First-principles data

* D022 Pd3In, Ir on the In site, 1/8 substitution: LDA N(E) within ~0.4 eV of EF 0.753 states/eV per atom